DFT results

- Ga6Cu6Zr [C2/m, no. 12], V_Ga^× defect (site 3 of 3), 26-atom simulation cell, with respect to the elemental phases: r2SCAN defect formation energy 1.63 eV
- Y4SnC2Bi [P-6m2], neutral Y vacancy (site 2 of 2), 32-atom cell, from the pure elements: PBEsol (remark: doubtful) defect formation energy 5.15 eV
- Ba2ZnSi3 [Fmmm], neutral Si vacancy (site 1 of 2), 24-atom cell, from the pure elements: r2SCAN defect formation energy 2.22 eV
- Ir7Rh [Fm-3m], neutral Rh vacancy, 32-atom cell, Rh-rich: PET-MAD-S 1.6 (machine-learned potential) defect formation energy 1.96 eV
- ordered Zr0.5Ti0.5GeTe [P4mm, no. 99], Zr_Ti^× defect, 24-atom simulation cell, with respect to the elemental phases: HSE06 (remark: doubtful: it includes the strain energy of another functional's geometry) defect formation energy -0.70 eV
- ZnIn2 [Fm-3m], neutral O interstitial, 24-atom cell, Zn-rich: PBEsol defect formation energy -1.38 eV
- Al6PtBa [P4/mmm, no. 123], Al_i^× defect, 32-atom simulation cell, with respect to the elemental phases: PBEsol defect formation energy 0.73 eV
- Au3Ag [P63/mmc], neutral Ag vacancy, 24-atom cell, Ag-rich: LDA defect formation energy 1.36 eV
- Ga5Ca3 [P21/m, no. 11], H_i^× defect, in the gallium-rich limit, using a cell of 32 atoms: SevenNet-0 (machine-learned potential) defect formation energy -0.67 eV
- Ta2AgAl3 [P63/mmc], neutral Ag vacancy, 36-atom cell, from the pure elements: HSE06 (remark: doubtful: it includes the strain energy of another functional's geometry) defect formation energy 0.63 eV
- In2AlPSb2 [Cm], neutral P-on-Al antisite (next to 2 P and 2 Sb), 36-atom cell, from the pure elements: LDA (remark: doubtful: it includes the strain energy of another functional's geometry) defect formation energy 1.83 eV
- Zr5Hf2C3N4 [Cm, no. 8], V_Zr^× defect (site 2 of 5), 42-atom simulation cell, with respect to the elemental phases: HSE06 (remark: doubtful: it includes the strain energy of another functional's geometry) defect formation energy 6.27 eV
- Y2H2ClI3 [P3m1], neutral Y vacancy (site 1 of 2), 32-atom cell, from the pure elements: r2SCAN+D3(BJ) defect formation energy 9.51 eV
- InCu3Ag2 [P3m1, no. 156], V_Cu^× defect (site 1 of 6), 48-atom simulation cell, with respect to the elemental phases: r2SCAN+D3(BJ) (remark: doubtful) defect formation energy 0.55 eV
- Y8SbTe4Se3 [R-3m, no. 166], V_Se^× defect, 32-atom simulation cell, with respect to the elemental phases: MACE-MPA-0 (machine-learned potential) defect formation energy 4.01 eV
- Sr2Ir3CuGa4 [P-4m2], neutral H interstitial, 30-atom cell, from the pure elements: LDA (remark: doubtful: it includes the strain energy of another functional's geometry) defect formation energy -0.38 eV
- CuIr2La2 [C2/m, no. 12], Cu_Ir^× defect, 30-atom simulation cell, with respect to the elemental phases: optB88-vdW (remark: doubtful: it includes the strain energy of another functional's geometry) defect formation energy 1.10 eV
- ZnCd5Se4Te2 [Cm, no. 8], V_Cd^× defect (site 4 of 5), 36-atom simulation cell, with respect to the elemental phases: r2SCAN+D3(BJ)-ATM defect formation energy 3.43 eV
- BiCuBaAs [P4/nmm, no. 129], As_Cu^× defect, 32-atom simulation cell, with respect to the elemental phases: r2SCAN+D4 defect formation energy 0.70 eV
- Zn3Ag4 [I4/mmm, no. 139], V_Ag^× defect (site 1 of 2), in the zinc-rich limit, using a cell of 35 atoms: vdW-DF2 (remark: doubtful: it includes the strain energy of another functional's geometry) defect formation energy -0.63 eV
- CoIn2O4 [Fd-3m], neutral In vacancy, 28-atom cell, from the pure elements: r2SCAN defect formation energy 4.72 eV
- MnPdLaGe2 [I-4m2, no. 119], Pd_i^× defect, 25-atom simulation cell, with respect to the elemental phases: MACE-MPA-0 (machine-learned potential) defect formation energy 1.74 eV
- CuScY [P31m, no. 157], V_Cu^× defect (3-fold site), 27-atom simulation cell, with respect to the elemental phases: PBEsol defect formation energy 1.08 eV
- In2S2Se, neutral Se vacancy in a sheet, 35-atom cell, from the pure elements: BEEF-vdW (remark: doubtful: it includes the strain energy of another functional's geometry) defect formation energy 1.24 eV
- Pd3Fe [I4/mmm, no. 139], V_Pd^× defect (site 3 of 3), in the palladium-rich limit, using a cell of 32 atoms: HSE06 (remark: doubtful: it includes the strain energy of another functional's geometry) defect formation energy 1.49 eV
- AgHgF6 [P-1], neutral Hg vacancy, 32-atom cell, from the pure elements: r2SCAN defect formation energy 5.35 eV
- Sn2HfGeO8 [P-4m2, no. 115], V_O^× defect (next to 1 Hf and 2 Sn), 24-atom simulation cell, with respect to the elemental phases: r2SCAN-L defect formation energy 4.19 eV
- Cr2MnS4 [P-1, no. 2], V_S^× defect (4-fold site), 28-atom simulation cell, with respect to the elemental phases: PBEsol defect formation energy 2.64 eV
- zinc-blende GaN [F-43m], neutral Ga vacancy, 32-atom cell, Ga-rich: LDA (remark: doubtful: it includes the strain energy of another functional's geometry) defect formation energy 8.23 eV
- AlCu2Pt4Ru [P4/mmm, no. 123], Al_Ru^× defect, 32-atom simulation cell, with respect to the elemental phases: HSE06 (remark: doubtful: it includes the strain energy of another functional's geometry) defect formation energy -3.50 eV
- Rh3Ti4 [R-3, no. 148], Rh_Ti^× defect (next to 7 Rh and 1 Ti), in the rhodium-rich limit, using a cell of 28 atoms: PBEsol defect formation energy -0.98 eV
- Mn2CaNAs [Cmcm, no. 63], Mn_As^× defect, 30-atom simulation cell, with respect to the elemental phases: PBEsol (remark: doubtful) defect formation energy 2.75 eV